{"formula": "PdIn", "sg": "#63", "xc": "DFT (r2SCAN)", "average volume per atom [Å^3/atom]": 20}
{"formula": "CuMnZrS4", "sg": "#74", "xc": "PET-OMat-S (machine-learned potential)", "average volume per atom [Å^3/atom]": 19}
{"formula": "Fe7Pt", "sg": "#65", "case": "+1% isotropic strain within the (010) plane", "xc": "MEAM (force field)", "remark": "doubtful: it relaxed to a cell whose proportions differ from the given one's by over 8%", "average volume per atom [Å^3/atom]": 12}
{"formula": "cadmium nitride", "sg": "#164", "xc": "PET-OMAD-S (machine-learned potential)", "average volume per atom [Å^3/atom]": 15}